Simulation summary

| Formula | Case | Functional | Remark | Transition-state energy relative to the gas-phase reactant [eV] |
|---|---|---|---|---|
| reaction NH3* → NH2* + H* on Ru(0001) precovered with 0.6 cymene per nm² | 1.59 nm² cell, cymene: p-cymene | optB88-vdW//rev-vdW-DF2 | the same calculation in rev-vdW-DF2 missed its lab check on clean surfaces' barriers; any barrier to entering the layer is left out | 0.28 |